Q: What does DFT-r2SCAN give for a hydrogen interstitial neighboring a boron-on-carbon substitution (Hᵢ–B_C) in 4H-CSi (4H polytype, 0 charge state, C site with 4 Si neighbors at 1.89 Å)?
A: The Si Bader charge averaged over 2 atoms located 1.8 Å from the center of the defect is 2.64 e, the Si Bader charge averaged over 2 atoms located 2.3 Å from the center of the defect is 2.59 e, the C Bader charge averaged over 4 atoms located 2.7 Å from the center of the defect is -2.72 e, the Si Bader charge averaged over 2 atoms located 3.1 Å from the center of the defect is 2.73 e, the C Bader charge averaged over 2 atoms located 3.2 Å from the center of the defect is -2.74 e and the C Bader charge averaged over 3 atoms located 3.5 Å from the center of the defect is -2.73 e.

Task: estimate the r2SCAN+rVV10 result for Hf₀.₅Zr₀.₅O₂:Al (6.25 cat%) in the monoclinic P21/c phase with compensating V_O on 1.56% of sites (-2% biaxial strain relative to the polar phase's (001) plane, lowest-energy orientation for this phase, one Hf₁₅Zr₁₅Al₂O₆₃ SQS cell) (remark: not checked against measurements).
Answer: relative energy with respect to the ferroelectric Pca2_1 film -23.8 meV per formula unit

Q: What does harmonic transition-state theory on r2SCAN+rVV10//rev-vdW-DF2 give for the dissociation of adsorbed Al(C₂H₅)₃Cl into adsorbed Al(C₂H₅)₃ and Cl on the Al/Ir-terminated IrAl(110) surface (remark: the same calculation in rev-vdW-DF2 missed its lab check on barriers; a bond is so stretched that an adsorbate may be little more than its pieces)?
A: The log10 of the forward rate coefficient in s⁻¹ at 200 °C is 10.4, the log10 of the forward rate coefficient in s⁻¹ at 300 °C is 10.8, the log10 of the forward rate coefficient in s⁻¹ at 400 °C is 11.0 and the log10 kb (s⁻¹ per site, unit coverages) at 300 °C is 7.8.

Q: What does RPBE//rev-vdW-DF2 give for Al(C₂H₅)₃* + NiCl₂* → Al(C₂H₅)₃Cl* + NiCl* on NiAl(110) (Al/Ni termination) (remark: the saddle is only one stage's, and another may be higher; DFT didn't follow the whole path)?
A: The reaction barrier referenced to the separately adsorbed reactants is 0.58 eV.

Task: estimate the ωB97X-D3(BJ) result for the transition state of the gas-phase oxidative addition Rh(MeCp) + NH3 → RhH(MeCp)(NH2) (singlet reaction channel).
Answer: absolute value of the imaginary frequency 1164 1/cm and Hirshfeld group charge Q of the atoms originating from the first reactant 0.09 e

Q: What does a mean-field microkinetic model on rev-vdW-DF2 (worse than guessing on published processes) give for thermal atomic layer deposition of rhodium from Rh(cod)Cp and N₂H₄ on the Rh(211) surface (doses: 10 Pa for 2 s then 100 Pa for 10 s, with 5 s purges, cod: 1,5-cyclooctadiene) (remark: this model missed its lab check; every site acts as a step edge in the model; the precursor already loosens a ligand as it lands; the model has no sink for the precursor's carbon, so any that stays limits growth; self-limited growth, with solid C favoured)?
A: The net Rh growth per cycle at 300 °C is 0.26 atoms/nm².

Task: estimate the DFT-r2SCAN result for AlB2-type MgB2 (space group P6/mmm) (remark: not checked against measurements).
Answer: Mg-s fraction of the projected DOS at the Fermi energy 4 %, Mg p-orbital share of the PDOS at EF 3 %, Mg d contribution to the projected density of states at the Fermi level 1 %, B-s fraction of the projected DOS at the Fermi energy 1 % and B p-orbital share of the PDOS at EF 91 %

Q: What does r2SCAN+rVV10 give for the reaction Hf* + 4 Cl* + 3 CH3OH(g) → Hf vacancy + HfCl(OCH3)3(g) + 3 HCl(g) at a top Hf atom (originally bonded to 4 O and 3 Cl) on chlorinated m-HfO₂(-111), Cl areal density 9.2 × 10¹⁴ cm⁻² (1.31 nm^2 surface supercell) (remark: this method missed its lab check on which materials etch; includes the strain of a crowded layer; may include a rearrangement of the surface)?
A: The overall reaction energy per atom removed is 2.13 eV.

Q: What does optB88-vdW//r2SCAN+rVV10 give for the reaction O-H* + Ru(EtCp)2 → O-Ru(EtCp)* + EtCpH (Ru(EtCp)2 = bis(ethylcyclopentadienyl)ruthenium) at a full inhibitor layer of tris(dimethylamino)(methyl)silane (bound by SiMe(NMe2)3 + H* → SiC5H15N2* + C2H7N; 1.4 per nm²), less one molecule per cell, on a-SiO₂ with a surface OH coverage of 4.1 per nm² (simulation cell cross-section 1.45 nm²) (remark: not checked against measurements; one patch of a glass that a learned potential made; the slab has a lower form)?
A: The apparent barrier (transition state vs. separated reactants) is 0.55 eV, the transition-state energy relative to the adsorbed state is 2.00 eV, the ΔEr for forming the adsorbed products from the non-interacting reactants is -0.70 eV and the reaction energy to the fully separated products, referenced to the separated reactants is 1.32 eV.

Q: What does RPBE + Boltzmann transport give for B2 ScCu (space group Pm-3m) (remark: the same calculation in r2SCAN missed its lab check)?
A: The phonon-limited electron mean free path at 295 K, calculated as ρλ divided by the phonon-limited resistivity is 5.18 nm and the current-weighted average mean free path of electrons at 295 K is 5.35 nm.

Q: What does r2SCAN with HSE06 band edges give for interstitial As in HfZrO4 (space group P21) (an ordered alloy) (remark: a lower state may be missing; an unsure finite-size correction; the host's gap may be too narrow)?
A: The transition level ε(5+/3+) measured from the VBM is 2.09 eV and the transition level ε(5+/3+) measured down from the CBM is 3.62 eV.

Task: estimate the PBE0-D3(BJ) result for gaseous YCp3(AsH3).
Answer: min. d(Y-C) (central atom–ligand) 2.670 Å, maximum centre–ligand Y–C bond distance 2.728 Å, R(Y-As), central atom-ligand 2.972 Å, IAO charge on the central Y 1.07 e and QTAIM atomic charge q(Y) at the central atom 1.91 e